Compound; Space group; Case; Functional; Remark; Result
one chlorine atom introduced into the amorphous Ti35Si22N43 structure; -; in one cell, at the most stable site, with nearby atoms Si 2.29, Ti 2.65, Ti 2.82, Ti 2.87, Ti 3.01, Ti 3.35 Å away; r²SCAN; "a most stable site has a host atom moved to another place, and a lower one may have been missed; a learned potential made the glass"; "Bader charge on Cl -0.76 e; approx. partial volume V_Cl 9.2 Å^3; change in the cell's magnetic moment on adding Cl -2.04 μB; largest displacement of any host atom (here Si) 2.24 Å"
4H-SiC(0001) with a monolayer of OH (one on each top Si site); -; O atom (bonded to O and Si of the surface) of reacted atomic O (turned into HO2 (with OH from the slab, on Si)), adsorbate coverage of 1.02 per nm²; r2SCAN on r2SCAN+rVV10 geometries; "an idealized termination; other products may be lower"; ground-state Bader charge of O -0.82 e
α-cristobalite SiO2(101) surface with 4.9 single silanol groups per nm²; -; ordered monolayer of the silanetriol C11H26O3Si (O-H* + R-Si(OH)3 → O-Si(OH)2R* + H2O, R = undecyl), Γ = 4.9 molecules nm⁻², 2/cell; r2SCAN+rVV10 on rev-vdW-DF2 geometries; "this kind of calculation missed its lab check; such changes were mostly too negative; the silanes aren't cross-linked"; coating-induced vacuum level shift without band bending -0.07 eV
AlN; P63mc; ordered alloy with B on 1 of 4 Al sites, wurtzite structure, neutral Al3BN4 cell of symmetry P3m1, B fills whole (0001) planes, in tension along [0001], other stresses relaxed; r²SCAN; -; "transverse strain perpendicular to the loading direction and to [2-1-10] at 1% tensile strain -0.2 %; transverse strain perpendicular to the loading direction and to [2-1-10] at 2.5% tensile strain -0.4 %; transverse strain perpendicular to the loading direction and to [2-1-10] at 5% tensile strain -0.8 %; transverse strain perpendicular to the loading direction and to [2-1-10] at 7.5% tensile strain -1.0 %; transverse strain perpendicular to the loading direction and to [2-1-10] at 10% tensile strain -1.2 %; transverse strain perpendicular to the loading direction and to [2-1-10] at 12.5% tensile strain -1.3 %"
wurtzite Al0.75Sc0.25N with substitutional Be on 12.5% of cations, charge-compensated by N vacancies on 4.17% of the N sublattice; -; fully relaxed, single Al30Sc12Be6N46 SQS; r2SCAN+rVV10; not checked against measurements; "lattice parameter a 3.203 Å; unit-cell edge c 4.961 Å"
a-InGaZnO4 at a low density of 5.24 g/cm³; -; "Zn atom (neighbours O at 1.87, 1.90 and 1.94 Å; nearest metal Ga at 3.12 Å; 3.5 Å from the defect) at interstitial H (charge +1; as a hydroxyl; nearest metals Zn at 2.5 Å, In at 2.7 Å, Ga at 3.2 Å, Ga at 3.4 Å and Zn at 3.5 Å)"; LAK on r2SCAN geometries; "such values missed their lab check; a learned potential made the glass"; "zinc-67 quadrupolar coupling C_Q 51.8 MHz; electric-field-gradient (EFG) asymmetry η 0.16"
o-HfO2 (Pca2₁, polar); -; (011) thin film, +2% epitaxial strain, lowest unconstrained path found for ferroelectric switching of 32 f.u.; LDA; not checked against measurements; energy barrier to polarisation reversal, ΔEb 25.5 meV per formula unit
the gas-phase dissociation Al(hfac)⁺ → Al + hfac⁺ (rearranged); -; hfac: hexafluoroacetylacetonato; ωB97M-V//ωB97X-D3(BJ); not checked against measurements; ΔE_diss(0 K) 7.41 eV
NbCl5 adsorbed on amorphous Al2O3 with 7.2 OH per nm²; -; coverage 0.90 per nm², intact; ωB97M-V//r2SCAN+rVV10; "not checked against measurements; one small patch, and a learned potential made the glass; the surface is metastable, as it has a lower form"; electronic adsorption energy ΔE_ads, exothermic negative -2.05 eV
gaseous IrF6; -; 10 Pa in 100 Pa N2; unimolecular rate theory on r2SCAN-D4//PBE0-D3(BJ); the same calculation in ωB97M-V missed its lab check on main-group rates; "upper bound on the total one-step unimolecular decomposition rate constant, as log10(k/s⁻¹), at 100 °C -31.7; upper bound on the total one-step unimolecular decomposition rate constant, as log10(k/s⁻¹), at 200 °C -21.1; upper bound on the total one-step unimolecular decomposition rate constant, as log10(k/s⁻¹), at 300 °C -14.2; upper bound on the total one-step unimolecular decomposition rate constant, as log10(k/s⁻¹), at 400 °C -9.4; temperature where the upper bound to the summed rate of one-step unimolecular decomposition pathways equals 0.01 s⁻¹ 680 °C"
amorphous 2:2:1 indium-gallium-zinc oxide; -; "Ga atom (neighbours O at 1.85, 1.87, 1.87 and 1.88 Å; nearest metal In at 3.17 Å; 3.57 Å from the defect) at interstitial H (charge +1; as a hydroxyl; nearest metals Ga at 2.3 Å, Ga at 2.3 Å, Zn at 2.4 Å, Zn at 2.5 Å and In at 2.6 Å)"; r²SCAN; "not checked against measurements; a learned potential made the glass; includes a lasting rearrangement of the glass; without the cell's charged background, about 0.2 eV higher per unit of positive charge; with the core hole its sign may differ"; "initial-state Ga 1s core-level shift (CLS) from the mean Ga binding energy in the defect-free film 0.46 eV; Ga 1s binding energy shift in the initial-state approximation, relative to the same atom without the defect 0.12 eV"
cyclo[CH2CH2CHCHCH]/NiSi2(111) adsorption system (Si-terminated surface); -; -; RPBE//rev-vdW-DF2; the same calculation in rev-vdW-DF2 missed its lab check; formation energy relative to CH4(g) and H2(g) 5.63 eV
Si(100)-(2×1), with one H on each dimer atom; -; "reaction Si-H* + HfCl4 → Si-Cl* + HfHCl3 at a full inhibitor layer of butylphosphonic acid (bound by BuPO3H2 + H* → PC4H10O3* + H2; 5.1 per nm²), less one molecule per cell,, 1.18 nm² cell, gas at 10 Pa"; transition-state theory on optB88-vdW//r2SCAN+rVV10; "not checked against measurements; with estimated vibrations"; lg(k/s⁻¹) for the reaction starting from the adsorbed state, 250 °C -5.9
(0001) surface of β-Si3N4 terminated by NH2 (6.0 nm⁻²) and NH (6.0 nm⁻²); -; "etch step (*N)2(*NH)Ge(NH2) + HF(g) + H2O(g) → (*N)2(*NH)GeF + H2O(g) + NH3(g) (HF replacing NH2, with H2O as the proton's relay; Ge in place of the reacting Si atom), 1.50 nm² supercell"; HSE06-D3(BJ)//r2SCAN+rVV10 with a CCSD(T) cluster correction; r2SCAN+rVV10 missed its lab check on barriers; "ΔE‡ relative to the adsorbed reactants 0.92 eV; barrier height relative to the separated reactants -0.26 eV; backward barrier from the surface-bound products 0.97 eV; largest forward energy span between any two states of the reaction profile, including desorption 0.92 eV"
gaseous CF2BrCF2Br; -; name: 1,2-dibromotetrafluoroethane; ωB97M-V//ωB97X-D3(BJ); not checked against measurements; "adiabatic electron affinity Eea 1.22 eV; anion vertical detachment energy 3.06 eV"
zinc oxide (ZnO); -; hydrogen at the oxygen position (H_O); HSE06; -; "d_min(H–Zn), q = +1 2.01 Å; displacement of H from the lattice site in charge state +1 0.02 Å"
gaseous RuO2F2⁺; -; doublet, cation of: difluorodioxoruthenium; ωB97X-D3(BJ); -; "distance from the ruthenium centre to a ligand oxygen atom 1.615 Å; distance from the ruthenium centre to a ligand fluorine atom 1.779 Å; θ(F–Ru–F) 99 deg; θ_F-Ru-O 110 deg; θ(O–Ru–O) 116 deg"
vapor-phase ligand metathesis of WOF4 with AlCl3 giving WOClF3 and AlCl2F; -; -; collision-limit rate theory on CCSD(T)//ωB97X-D3(BJ); "not checked against measurements; no saddle was found, and the real rate may be far lower"; "upper-bound log₁₀[k∞(100 °C)/(cm³ molec⁻¹ s⁻¹)] -9.6; upper-bound log₁₀[k∞(200 °C)/(cm³ molec⁻¹ s⁻¹)] -9.6; upper-bound log₁₀[k∞(300 °C)/(cm³ molec⁻¹ s⁻¹)] -9.6; upper-bound log₁₀[k∞(400 °C)/(cm³ molec⁻¹ s⁻¹)] -9.5"
Zn in place of one Mo atom 4.4 Å below the Mo(110) surface; -; -; rev-vdW-DF2; this method missed its lab check on pure metals; energy to replace one molybdenum atom with zinc using the elemental solids as reservoirs 0.52 eV
amorphous In-Ga oxide (In:Ga = 2:1); -; "O atom (bonded to 2 In and 1 Ga; 3.17 Å from the defect) at an O vacancy holding one H (charge +1; as H on metal; the missing O was bonded to 2 In and 1 Ga; nearest metals Ga at 1.9 Å, In at 2.0 Å, In at 2.1 Å, Ga at 3.4 Å and In at 3.6 Å)"; r²SCAN; "such values missed their lab check; a learned potential made the glass"; "C_Q(¹⁷O) 4.02 MHz; electric-field-gradient (EFG) asymmetry η 0.26"
gaseous PtH; -; name: platinum monohydride; binary-encounter-Bethe (BEB) theory on Hartree-Fock orbitals with an ωB97M-V threshold; "not checked against measurements; its ionization threshold is unsure; Hartree-Fock's electronic state may differ from DFT's"; "peak total electron-impact ionisation cross-section 7.24 Å²; electron energy at the ionization cross section maximum 68 eV"
amorphous Ga2O3; -; "Ga atom (bonded to 4 O; 3.89 Å from the defect) at an O vacancy (charge +2; the missing O was bonded to 3 Ga; nearest metals Ga at 2.3 Å, Ga at 2.4 Å, Ga at 2.7 Å, Ga at 3.0 Å and Ga at 3.3 Å)"; LAK on r2SCAN geometries; "such values missed their lab check; a learned potential made the glass"; nuclear quadrupole coupling constant C_Q of ⁷¹Ga 10.9 MHz
clean W(110); -; "reaction Hf(NEtMe)4 → C12H31HfN4* + H* (by C-H scission; Hf(NEtMe)4 = tetrakis(ethylmethylamido)hafnium) at a full inhibitor layer of butanal (bound by butanal → C4H7O* + ½ H2; 4.0 per nm²), less one molecule per cell,, 1.48 nm² surface unit cell"; r2SCAN+rVV10; -; "Bader atomic charge of the W atom taking part in the reaction, at the transition state 0.08 e; Bader atomic charge of the C atom taking part in the reaction, at the transition state 0.54 e; Bader atomic charge of the H atom taking part in the reaction, at the transition state -0.34 e"
amorphous indium gallium oxide with an atomic In:Ga ratio of 3:1; -; O atom (bonded to 3 In at 2.14 to 2.18 Å), defect-free quenched configuration #2; LAK on r2SCAN geometries; "such values missed their lab check; a learned potential made the glass; the sign means little, as η is near 1"; C_Q(¹⁷O) -3.46 MHz
amorphous Ga-Zn oxide (Ga:Zn = 1:1); -; "Zn atom (neighbours O at 1.94, 2.00, 2.04 and 2.44 Å; nearest metal Ga at 2.65 Å; 2.19 Å from the defect) at an O vacancy (charge +1; the missing O was bonded to 1 Ga and 2 Zn; nearest metals Ga at 1.5 Å, Zn at 2.1 Å, Zn at 2.2 Å, Ga at 2.9 Å and Ga at 3.2 Å)"; HSE06 on r2SCAN geometries; "a learned potential made the glass; this form is never the stable one in HSE06"; "s-like net spin within the atom's PAW radius 0.053 electrons; l = 1 projected spin population in the atom's PAW augmentation sphere 0.044 electrons; atomic d spin population ρd within the PAW radius 0.009 electrons"
substitutional H at a top-layer Al site of the Al-terminated Al3Ta(110) surface; -; H sits at the side of the vacancy, whose formation is included; rev-vdW-DF2; -; "vertical position of H above the clean surface's outermost atoms 0.32 Å; off-centre displacement of the hydrogen atom 1.73 Å; shortest H–Al distance 1.79 Å; shortest H–Ta distance 1.94 Å; Bader charge on H -0.64 e; largest shift in a host atom's position 0.22 Å"
reaction 49/3 CuAl2(s) + Cu(hfac)(vtms)(g) → 2/3 Al2O3(s) + 3 Al4C3(s) + 2 AlF3(s) + 52/3 CuAl(s) + SiC(s) + 13/2 H2(g); -; hfac: hexafluoroacetylacetonate, vtms: vinyltrimethylsilane, SiC5H12; RPBE//rev-vdW-DF2; this method missed its lab check, putting depositions too far uphill; "electronic contribution to the reaction energy -19.35 eV; ΔG_rxn (200 °C, each gas at 1 bar) -21.95 eV; ΔG_rxn (300 °C, each gas at 1 bar) -22.18 eV; ΔG_rxn (400 °C, each gas at 1 bar) -22.41 eV"
bare Ru(0001); -; "reaction Hf(NMe2)4 → C8H23HfN4* + H* (by C-H scission; Hf(NMe2)4 = tetrakis(dimethylamido)hafnium) at a full inhibitor layer of HCOOH (bound by HCOOH → CHO2* + ½ H2; 7.6 per nm²), 1.57 nm² cell"; r2SCAN+rVV10; the inhibitors move aside, over an unknown barrier; "r‡(C–H) for the reacting atoms 1.52 Å; r‡(H–Ru) for the reacting atoms 1.81 Å; r‡(C–Ru) for the reacting atoms 3.22 Å"
reaction Ni(tmeda)* → Ni* + tmeda* on Ni-terminated δ-Ni2Si(100) (axes b < a < c); -; tmeda: tetramethylethylenediamine; RPBE//rev-vdW-DF2; this method puts whole depositions too far uphill; reaction energy with each species adsorbed separately 0.01 eV
reaction Al(EtCp)I* → Al(EtCp)* + I* on Al/Ni-terminated NiAl(110); -; -; RPBE//rev-vdW-DF2; no saddle was found on the path; E_max(proposed path) − E(adsorbed reactant) 0.00 eV
O–Zn pair (neutral atoms, isolated); -; lowest electronic state found, head-on collision, vs. center-of-mass energy; scalar-relativistic Hartree-Fock; not checked against measurements; "distance of closest approach at 1 eV 1.547 Å; distance of closest approach at 3 eV 1.428 Å; distance of closest approach at 10 eV 1.228 Å; distance of closest approach at 30 eV 1.020 Å; distance of closest approach at 100 eV 0.774 Å; distance of closest approach at 300 eV 0.569 Å"
one-monolayer-thick SnS nanosheet adopting the SnS structure type; -; at +2% strain along the zigzag axis with the other axis held, in a form with the polar displacement turned along the zigzag axis, on the polar form's lattice; GGA-PBEsol; not checked against measurements; energy relative to the polar phase -3.39 meV per 4-atom cell